* wurtzite aluminum nitride in P63mc, (Zr_{Al}–Sc_{Al}) defect complex, charge 0, spin 1/2, about C1 symmetry, nucleus: Al with 4 N at 1.88 to 1.89 Å, 5.31 Å from the atom with the most spin: DD-PBE0 on HSE06 geometries quadrupole coupling eQVzz/h of ²⁷Al 1.63 MHz, net spin on the atom (in its Voronoi cell) 0.004 electrons
* alpha-alumina, (F_{O}–Ca_{Al}) defect complex, charge +1, spin 1/2, about C1 symmetry, nucleus: Al with 6 O at 1.83 to 1.98 Å, 3.28 Å from the atom with the most spin: HSE06 quadrupole coupling eQVzz/h of ²⁷Al 3.42 MHz, field-gradient asymmetry η 0.52, net spin on the atom (in its Voronoi cell) -0.002 electrons, net s spin on the atom (in its PAW sphere) -0.001 electrons, net p spin on the atom (in its PAW sphere) -0.002 electrons